First-principles data

## V_O–S complex near the a-SiO2/a-InGaZnO4 interface, 6.4 angstroms inside the InGaZnO4 (amorphous) from interface 1
HISS results
remark: one site in one model; includes a wider rearrangement of the stack; an unsure charge correction; the same calculation in HSE06 missed its lab check
ε(+4/0) − E_VBM, a-InGaZnO4: 2.53 eV